{"formula": "Sr₂BeN₂", "sg": "I4/mmm, no. 139", "xc": "DFT-HSE06", "computed least direct gap [eV]": 1.83, "computed band gap with spin-orbit coupling [eV]": 1.79}
{"formula": "chalcopyrite magnesium silicon arsenide", "sg": "I4̄2d, no. 122", "xc": "DFT-r2SCAN", "volume [Å³/atom]": 23.4}